Calculated properties

adsorbed Cl atom on TiN(100) with mixed N–Ti termination | r2SCAN+rVV10//rev-vdW-DF2 (remark: the same calculation in rev-vdW-DF2 missed its lab check) | adsorption energy (negative values indicate binding) -4.20 eV | formation energy referenced to gas-phase HCl and H2 -1.93 eV
gas-phase reaction ZrCl3(NCO) → ZrCl3 + NCO | a collision-limit estimate on ωB97M-V//PBE0-D3(BJ) (remark: not checked against measurements) | log10 of an upper bound on the high-pressure rate constant in s⁻¹ at 200 °C -34.6 | log10 of an upper bound on the high-pressure rate constant in s⁻¹ at 300 °C -25.3 | log10 of an upper bound on the high-pressure rate constant in s⁻¹ at 400 °C -18.8
IrAl intermetallic (Pm-3m), Cl interstitial defect, most stable site, Cl next to 2 Al and 2 Ir, Cl taken from Cl2 gas | r2SCAN (remark: not checked against measurements; the real crystal is probably full of vacancies, unlike this ideal one; the small cell strains the interstitial, raising its energy) | dissolution energy neglecting zero-point vibrations 8.53 eV | ZPE-corrected solution energy 8.60 eV
water molecule taken up intact or as two OH groups by an amorphous oxide of indium, gallium and zinc in the atomic ratio 1:1:2, at a site beside a void where it rests at charge 0 as two hydroxyls, with O bonded to Ga at 1.87 Å, Zn at 2.03 Å, and O bonded to Zn at 2.04 Å, Zn at 2.19 Å, In at 2.19 Å, Fermi level at the conduction band minimum, against water vapour | HSE06 (remark: a learned potential made the glass; not checked against measurements, and a related check on crystals missed; without dispersion; one site in one model; includes a lasting rearrangement of the glass) | formation energy of the defect in the 0 charge state -0.77 eV
the aqueous cleavage of the Si-Sn bond of SiH2(OH)-SnH3 (a cluster model of SiGeSn) by OH⁻, 3 further explicit waters, etchant at 1 mol/L, associative path | LC-ωPBE-D3(BJ)/SMD//B3LYP-D4 (remark: this method missed its lab check) | reactant-complex free energy at 25 °C, referenced to the free reactants -11.3 kJ/mol | Gibbs energy of activation for TS1 measured from the separated reactants (Si-O formation and H transfer, 25 °C) 43.7 kJ/mol | free energy of intermediate 1 (adduct) at 25 °C with respect to the separated reactants 16.7 kJ/mol | Gibbs energy of the Si–Sn cleavage transition state (TS2) at 25 °C measured from the reactants at infinite separation 33.3 kJ/mol | G(INT2) − G(separated reactants) at 25 °C (bond broken, new group on the center) -37.1 kJ/mol | ΔG(TS3, H transfer) vs. separated reactants at 25 °C -12.2 kJ/mol
additional O atom in a-Ti35Si22N43, in one cell, at the highest saddle of the easiest endless path, with nearby atoms Si 1.84, Si 1.85, Ti 2.09 Å away | r2SCAN (remark: a learned potential made the glass) | q_Bader(O) -1.57 e | partial atomic volume Ω_O (rough estimate) -0.6 Å^3 | change in the cell's magnetic moment on adding O -0.66 μB | maximum host-atom displacement d_max (found for nitrogen) 0.97 Å
bare Ru(0001) surface, reaction Hf(NMe2)4 → C8H23HfN4* + H* (by C-H scission; Hf(NMe2)4 = tetrakis(dimethylamido)hafnium) at a full inhibitor layer of isopropanol (bound by iPrOH → C3H7O* + ½ H2; 3.8 per nm²), less one molecule per cell,, 1.57 nm² cell, gas at 10 Pa | transition-state theory on r2SCAN+rVV10 (remark: not checked against measurements; no path to this product was searched; the inhibitors move aside, over an unknown barrier; with estimated vibrations) | common logarithm of the rate coefficient for the reverse process (per second) at 250 °C 0.3
gas-phase dissociation ZnCpMe⁻ (rearranged) → ZnCp⁻ + CH3 | ωB97M-V//ωB97X-D3(BJ) (remark: not checked against measurements; the ion is at best metastable) | dissociation energy D_0 1.02 eV
reaction Ir(chd)* → Ir(cyclo[CH2CHCHCHCHCH])* + H* on Ir(211), chd: 1,3-cyclohexadiene | optB88-vdW//rev-vdW-DF2 (remark: this method puts whole depositions too far uphill) | reaction energy for separately adsorbed reactants and products -0.50 eV
protolytic elimination of HCl from SiCl4 + H2O2 to form SiCl3OOH in the gas phase | r2SCAN-D4//ωB97X-D3(BJ) (remark: the same calculation in ωB97M-V missed its lab check on activation energies) | Δ‡H at 298 K (singlet PES, referenced to separated reactants) 82.0 kJ/mol
gaseous RuBr3, name: ruthenium tribromide | r2SCAN-D4//ωB97X-D3(BJ) (remark: not checked against measurements; a ground state's spin is unsure) | adiabatic ionization energy (AIE) 8.86 eV
N/Ta(110), 1.6 N atoms/nm², most stable site | rev-vdW-DF2 | height h of N above the top atoms of the bare surface 0.27 Å | shortest N–Ta distance 2.02 Å | q_Bader(N) -1.58 e
gas-phase dissociative ionization e⁻ + PdH(acac) → PdH⁺ + acac + 2 e⁻, acac: acetylacetonato | B2GP-PLYP-D3(BJ)//ωB97X-D3(BJ) (remark: not checked against measurements) | thermochemical threshold Eth(0 K) 11.32 eV
cleavage of the Si–O bond by H2O2 (O–O bond retained) in water for the Si(OH)3-OSiH3 cluster model of SiO2, 3 further explicit waters, etchant at 1 mol/L, associative path | PBE0-D3(BJ)/SMD//B3LYP-D4 (remark: this method missed its lab check; the change with temperature is unreliable) | log₁₀(k_TST/s⁻¹) per bond (80 °C, [etchant] = 1 M) -2.7
Mo(110) with half a monolayer of O adsorbed at three-fold hollows in a (2×1) pattern, surface Mo atom (bonded to 2 O and 10 Mo, and to F of the adsorbate; 1.1 Å below the adsorbate-free surface's top heavy atom; one of 3 alike) beside reacted SF6 (split into F3S (on O) and 3 × F (on Mo)), coverage 0.89 per nm² | r2SCAN ΔSCF on r2SCAN+rVV10 geometries (remark: its lab check passed, but had no case like this; other products may be lower) | Fermi-referenced Mo 3d5/2 XPS binding energy calibrated to a single measured peak 228.46 eV | Mo 3d5/2 chemical shift referenced to the substrate's own Mo 3d5/2 line 0.57 eV | Mo 3d5/2 BE shift from the substrate line (initial-state part only) 0.66 eV | final-state contribution to the Mo 3d5/2 core-level shift relative to the substrate peak -0.09 eV
the gas-phase reaction PCl2(hmds) → PCl2 + hmds, hmds: bis(trimethylsilyl)amido | a collision-limit estimate on r2SCAN-D4//PBE0-D3(BJ) (remark: not checked against measurements) | log10 of an upper bound on the high-pressure rate constant in s⁻¹ at 200 °C -14.8 | log10 of an upper bound on the high-pressure rate constant in s⁻¹ at 300 °C -8.6 | log10 of an upper bound on the high-pressure rate constant in s⁻¹ at 400 °C -4.2
cubic boron nitride, C interstitial defect | r2SCAN with HSE06 band edges (remark: a lower state may be missing) | maximum stable charge state, q_max 2 e
the reaction CH2C(CH2)NCH* → CH2C(CH2)N* + CH* on Si-terminated CoSi2(111) | optB88-vdW//rev-vdW-DF2 (remark: not checked against measurements) | reaction energy for separately adsorbed reactants and products 0.20 eV
interstitial O atom in the vicinity of the a-HfO2/a-InGaZnO4 interface, 3.9 Å into the amorphous HfO2 from interface 1, bonded to 3 Hf + 1 O at charge +2, bonded to 3 Hf at charge -2 | HSE06 (remark: one site in one model; a metastable level; the glass itself may hold the carrier; not converged with the cell's size; this method missed its lab check) | thermodynamic transition level ε(+1/0) relative to the valence band maximum of amorphous InGaZnO4 1.86 eV | depth of the (+1/0) defect level below the conduction band edge of amorphous InGaZnO4 0.76 eV | thermodynamic transition level ε(+1/0) relative to the valence band maximum of amorphous HfO2 1.49 eV | depth of the (+1/0) defect level below the conduction band edge of amorphous HfO2 4.06 eV
free-standing (111) slab of polar orthorhombic (Pca21) Hf0.5Zr0.5O2 with 5 cation layers, polar axis c, Hf and Zr in alternate planes, with 1 NH3 taken up on each face per 45 Å² cell | r2SCAN+rVV10 (remark: not checked against measurements; includes the effect of the field from its faces' net charge) | surface excess energy per unit area relative to the parent crystal and gaseous NH3 at 0 K, averaged over both sides 1.140 J/m^2 | energy with respect to the bulk monoclinic (P21/c) phase and isolated NH3 at 0 K 361.6 meV per cation | E_ads per NH3 on the clean slab (negative if exothermic) -1.480 eV
freestanding (111)-oriented monoclinic HfO2 (P21/c) thin film with a thickness of 5 cation layers, at +3% biaxial strain, bare | r2SCAN+rVV10 (remark: not checked against measurements; the k-mesh can miss a band edge) | ionisation energy I (mean of top and bottom faces) 7.06 eV | E_vac − E_CBM averaged over both faces 2.54 eV | calculated bandgap (counting any surface states) 4.52 eV
the third transition state in the aqueous cleavage of the Si-O bond of Si(C2H5)(OH)2-OSiH3 (a cluster model of a low-k film or a silane's monolayer) by HF with H3O⁺, 3 further explicit waters, etchant at 1 mol/L, its parts already together, associative path; at this point: Si-O breaks and H transfer | ωB97M-V/SMD//B3LYP-D4 | Wiberg bond order (WBO) of the silicon–oxygen bond to the leaving group 0.20 | IAO charge on the central Si atom 1.85 e | q_IAO(leaving O) -0.88 e
the aqueous cleavage of the Si-H bond of SiHF2-H by F⁻, 3 further explicit waters, etchant at 1 mol/L, associative path | ωB97M-V/SMD//B3LYP-D4 (remark: this method missed its lab check) | reactant-complex free energy at 25 °C, referenced to the free reactants 25.6 kJ/mol | G(adduct intermediate) − G(separated reactants) at 25 °C -19.5 kJ/mol | Gibbs energy of the second transition state relative to the separated reactants (Si-O forms, Si-H breaks and 3 H transfers, 25 °C) 75.1 kJ/mol | free energy of the product complex with respect to the isolated reactants at 25 °C -112.2 kJ/mol
an intermediate of the gas-phase ligand exchange In(CH3)3 + AlI3 → In(CH3)2I + Al(CH3)I2, singlet, with both the old and the new bonds, off the path | PBE0-D3(BJ)//ωB97X-D3(BJ) (remark: not checked against measurements) | H_rel (298 K, separated reactants as zero) -125.4 kJ/mol